With rev-vdW-DF2, we obtain for the Zr(Ti) defect in TiRuPtAl (P4mm) (1 in 8) a density of states within about 0.4 eV of the Fermi level of 0.593 states/eV per atom. Calculations on RuIr(110) surface (I41/amd) (9.4 Å film) with DFT (PBEsol) yield a surface energy of 3.42 J/m². With r2SCAN-L, we obtain for the Vac(B)^0 defect in Y2Pd6B (Fm-3m) (36-atom cell, from the pure elements) (remark: doubtful: it includes the strain energy of another functional's geometry) a defect formation energy of -0.82 eV. With DD-RSH-CAM, we obtain for the Vac(O)^0 defect (site 2 of 3) in KTaO3 (C2/m) (30-atom cell) (remark: doubtful: differences from other cells or methods may come from unequal k-meshes, smearings or other settings) a largest spin moment on one atom of 0.471 μB. Calculations on the Vac(Al)^0 defect in LaScAl2 (Fm-3m) (64-atom cell) with r2SCAN meta-GGA yield a density of states within about 0.4 eV of the Fermi level of 0.501 states/eV per atom. With r2SCAN+rVV10, we obtain for MgMnBi2S4Cl2(010) surface (C2/m) (3.8 Å film) (remark: not the ground state) a net moment of 0.50 μB per atom. Calculations on Si3C2Ge (Cm) with DFT (PBEsol) yield a volume of 13.4 Å³ per atom. Calculations on BaPbZr2O6 (Fm-3m) with HSE06 hybrid DFT (remark: doubtful) yield a hole mass (harmonic mean over directions) of 1.487 m_e. With HSE06 hybrid DFT, we obtain for the Bi(Sn) defect in K2NiF4-type Ba2SnO4 (1 in 5) a calculated widest gap near the Fermi level of 1.850 eV, a calculated gap between filled and empty levels of 0.958 eV, a net spin moment of the cell of 1 μB and a largest spin moment on one atom of 0.234 μB. With r2SCAN meta-GGA, we obtain for the Pb(Mo) defect in TiMo2AlC2 MAX phase (1 in 16) a substitution energy of 5.40 eV. Calculations on the Vac(Zn)^0 defect (next to 3 Se and 1 Te) in Cd4Zn2Se5Te (Cm) (36-atom cell, from the pure elements) with MS0 (remark: doubtful: it includes the strain energy of another functional's geometry) yield a defect formation energy of 3.17 eV. Calculations on As substituting for Sb in Au3Sb2 (R-3m) (1 in 14) with PET-OMAD-S (machine-learned potential) yield a substitution energy of 0.37 eV. With r2SCAN meta-GGA, we obtain for a (10-11)-oriented film of Al (about 11 Å thick, with In for the outermost Al) a density of states within about 0.2 eV of the Fermi level of 0.460 states/eV per atom. With rVV10, we obtain for the (001) surface of NaO2 (Pa-3) (10.9 Å film) an ionization potential of 4.08 eV. Calculations on the Vac(Co)^0 defect in Rh9Co2Zn (P4/mmm) (48-atom cell, from the pure elements) with r2SCAN+rVV10 (remark: doubtful: it includes the strain energy of another functional's geometry) yield a defect formation energy of 2.06 eV. With r2SCAN meta-GGA, we obtain for the (10-10) surface of La3CrAl3Ge2 (P-62m) (18.6 Å film) a density of states within about 0.2 eV of the Fermi level of 0.325 states/eV per atom, a spin polarisation near the Fermi level of -14.35 % and a largest spin moment on one atom of 3.568 μB. With PET-OMat-S (machine-learned potential), we obtain for Br substituting for Se (next to 3 Ta) in ZrTaSe4 (P-3m1) (1 in 16) (remark: doubtful: it includes the strain energy of another functional's geometry) a substitution energy of -0.61 eV. With r2SCAN meta-GGA, we obtain for the Ge(i)^0 defect in SnGeSi4 (P-3m1) (36-atom cell) a density of states within about 0.4 eV of the Fermi level of 0.125 states/eV per atom. With HSE06 hybrid DFT, we obtain for the Vac(Cu)^0 defect in CuMnSnSe4 (Imma) (28-atom cell) a density of states within about 0.4 eV of the Fermi level of 0.193 states/eV per atom, a spin polarisation near the Fermi level of 62.15 %, a net spin moment of the cell of 14.49 μB and a largest spin moment on one atom of 3.987 μB. Calculations on a neutral O vacancy in SrAgO2 (P4/mmm) (32-atom cell, from the pure elements) with HSE06 hybrid DFT (remark: doubtful: it includes the strain energy of another functional's geometry) yield a defect formation energy of 1.08 eV. Calculations on the F(O) defect (site 2 of 2) in TiSn2O6 (P42/mnm) (1 in 24) with SOGGA11 yield a calculated widest gap near the Fermi level of 2.209 eV and a calculated gap between filled and empty levels of 0.000 eV. With r2SCAN meta-GGA, we obtain for a neutral Mg-on-Cu antisite in MgCu2In (P63/mmc) (32-atom cell, from the pure elements) a defect formation energy of 0.44 eV. With OFR2, we obtain for the Al(Ti)^0 defect (next to 4 Al, 6 Nb and 4 Ti) in Ti3Nb2Al2 (R-3m) (28-atom cell) a density of states within about 0.4 eV of the Fermi level of 0.953 states/eV per atom. Calculations on breyite (CaSiO3) (P-1) with BLYP yield a calculated widest gap near the Fermi level of 5.088 eV and a calculated gap between filled and empty levels of 5.088 eV.